Crystal	Symmetry	Functional	Effective mass of electrons [m₀]
AlTl2LiF6	Fm-3m	mBJ	0.54